Formula, System, Functional, Eckart transmission coefficient for the highest-energy transition state at 100 °C, Eckart transmission coefficient for the highest-energy transition state at 200 °C, Eckart transmission coefficient for the highest-energy transition state at 300 °C, Eckart transmission coefficient for the highest-energy transition state at 400 °C
the gas-phase abstraction Ta((CH3)3CN)(N(CH3)2)3 + CH3 → Ta((CH3)3CN)(CH3NCH2)(N(CH3)2)2 + CH4, -, ωB97M-V//ωB97X-D3(BJ), 4.9, 2.6, 1.9, 1.6
the gas-phase protolysis SiHCl3 + CH3CH2OH → SiCl3OCH2CH3 + H2, -, ωB97M-V//ωB97X-D3(BJ), 4.4, 2.3, 1.7, 1.5
gas-phase oxidative addition RhCp(CO) + HF → RhHCpF(CO), -, ωB97M-V//ωB97X-D3(BJ), 2.1, 1.6, 1.4, 1.3
protolytic elimination of HBr from SiBr2I2 + HI to form SiBrI3 in the gas phase, -, ωB97M-V//ωB97X-D3(BJ), 1.1, 1.1, 1, 1
gas-phase ligand exchange Ni(EtCp)2 + AlCl3 → Ni(EtCp)Cl + Al(EtCp)Cl2, -, ωB97M-V//ωB97X-D3(BJ), 1, 1, 1, 1
gas-phase ligand exchange Rh(C2H4)2(acac) + SiH3N(CH3)2 → Rh(N(CH3)2)(C2H4)2 + SiH3OC(CH3)(CHC(CH3)(O)), acac: acetylacetonate, ωB97M-V//ωB97X-D3(BJ), 1, 1, 1, 1
gas-phase protolysis Ru(CH2CHCH2)2(cod) + N2H4 → Ru(CH2CHCH2)(NH2NH)(cod) + CH3CHCH2, "cod: 1,5-cyclooctadiene", ωB97M-V//ωB97X-D3(BJ), 2.4, 1.7, 1.4, 1.3
the gas-phase protolysis TaBr5 + HN(CH3)2 → Ta(N(CH3)2)Br4 + HBr, -, ωB97M-V//ωB97X-D3(BJ), 1, 1, 1, 1
gas-phase ligand exchange between SiF4 and SiH(CH3)3 to form SiHF3 and SiF(CH3)3, -, ωB97M-V//ωB97X-D3(BJ), 1, 1, 1, 1